compound & symmetry & case & method & remark & result \\
\hline
trigonal InGeTe$_3$ & P-31m, #162 & - & r²SCAN+D3(BJ) & - & enthalpy of formation -0.3 eV/atom \\
triclinic Hg$_2$OCl & P-1, #2 & N at the O position (N$_{\mathrm{O}}$), 1 in 8 & PBEsol & - & net μ$_{spin}$ per cell 1 Bohr magnetons \\
trigonal HfZr$_4$TiN$_6$ & P3m1, #156 & Mo at the Zr position (Mo$_{\mathrm{Zr}}$) (site 1 of 4), 1 in 16 & r2SCAN & - & electronic density of states near the Fermi level (within about 0.4 eV) 0.343 states/eV per atom \\
orthorhombic MgCoAs & Pnma, #62 & - & PET-OMat-S (machine-learned potential) & without LO-TO splitting & highest optical phonon frequency at Γ 285 1/cm \\
orthorhombic Sr$_3$Sn$_2$O$_7$ & Cmcm, #63 & Ag at the Sn position (Ag$_{\mathrm{Sn}}$), 1 in 8 & r²SCAN+rVV10 & - & net μ$_{spin}$ per cell 1 Bohr magnetons; maximum spin magnetic moment on a single atom 0.355 Bohr magnetons \\
orthorhombic PbSn$_3$Te$_4$ & Cmmm, #65 & - & SG4 & - & average volume per atom 31 A^3/atom \\
In$_2$Po$_5$ & - & Zn at the In position (Zn$_{\mathrm{In}}$) in a sheet, 1 in 10 & BEEF-vdW & - & workfunction 5.0 eV \\
tetragonal Ta$_3$Au$_2$ & I4/mmm, #139 & - & EAM (force field) & doubtful: it relaxed to a cell whose proportions differ from the given one's by over 8%; without LO-TO splitting & highest optical phonon frequency at Γ 139 1/cm \\
(11-20)-oriented rhombohedral HgSbAs surface & R3m, #160 & 3.9 Å film & PBEsol & - & electronic density of states near the Fermi level (within about 0.2 eV) 0.353 states/eV per atom \\
CaCoSb2 & P4/nmm & - & PBEsol & - & average volume per atom 22 A^3/atom \\
tetragonal ZrIn$_2$Ga & I4/mmm, #139 & - & r²SCAN+D3(BJ)-ATM & - & electronic density of states near the Fermi level (within about 0.4 eV) 0.293 states/eV per atom \\
rhombohedral Nb$_2$CSe$_2$ & R-3m, #166 & atomically thin sheet, 3 layers & r²SCAN+D3(BJ) & - & electronic density of states near the Fermi level (within about 0.2 eV) 0.229 states/eV per atom \\
tetragonal K$_2$LiAg$_3$V$_2$O$_8$ & P-4, #81 & - & r2SCAN & doubtful: it relaxed to a cell whose proportions differ from the given one's by over 8% & theoretical energy band gap 2.0 eV \\
monoclinic KGeF$_2$I & P2$_1$/m, #11 & - & PBEsol & - & ρ 3.360 g/cm3; mean NN distance 2.233 Å; unit-cell parameter a 6.080 Å; b 6.220 Å; lattice parameter c 7.417 Å; lattice parameter β (conventional cell) 102.9 deg \\
(110)-oriented tetragonal Ti$_2$Ag$_5$ surface & I4/mmm, #139 & 8.2 Å film & WC & - & electronic density of states near the Fermi level (within about 0.2 eV) 0.756 states/eV per atom \\
Pt4Cu3 & I4/mmm & - & HSE06 & - & electronic density of states near the Fermi level (within about 0.2 eV) 0.501 states/eV per atom \\